Simulation summary

trigonal Zr2TiS2Se4 (#156) (at 0.5 GPa) was studied in HSE06 hybrid DFT, where its theoretical min. direct gap equals 0.801 eV. reidite (ZrSiO4) (+1.5% biaxial strain in the (110) plane) was studied in HSE06 hybrid DFT, where its theoretical min. direct gap equals 6.061 eV, its hole effective mass (harmonic mean over directions) equals 1.561 m₀, its strain energy equals 5.520 meV per atom and its direction-averaged in-plane stress σip (positive for tension) equals 6.280 GPa. Within HSE06+D3, monoclinic TiHf2Se6 (#12) is found to have a theoretical min. direct gap of 0.739 eV. orthorhombic AuLiSr2P2 (#25) was studied in HISS+SOC, where its theoretical min. direct gap equals 0.332 eV. Within DSH, hexagonal Na2SeS (#186) (-1.6% biaxial strain in the (10-10) plane) is found to have a theoretical min. direct gap of 2.538 eV. Within DD-RSH-CAM, monoclinic CuAuK2Se2 (#12) (on the lattice of Rb2AuCuSe2) is found to have a theoretical min. direct gap of 3.234 eV. C10H2Br2O2S2 (C2/c) was studied in rVV10, where its theoretical min. direct gap equals 0.751 eV. Within HSEsol, orthorhombic In2Sc3N5 (#71) (+3% biaxial strain in the (100) plane, other dimensions held) is found to have a theoretical min. direct gap of 1.859 eV. monoclinic CdLi2GeSe3Te (#8) was studied in HSE06 hybrid DFT, where its theoretical min. direct gap equals 1.968 eV. rhombohedral SnIn2PbO6 (#148) (at 3 GPa) was studied in r2SCANh, where its theoretical min. direct gap equals 3.056 eV. Within revPBE0, chalcopyrite ZnSiP2 (I-42d) (-1.6% biaxial strain in the (110) plane) is found to have a theoretical min. direct gap of 2.517 eV. Experiment gives unstrained ZnSiP2 (chalcopyrite, I-42d) a smallest direct gap of 2.96 eV (298 K, at Gamma). Within DFT (PBEsol), trigonal IrAgS2 (#164) (on the lattice of NaIrS2) is found to have a theoretical min. direct gap of 0.491 eV.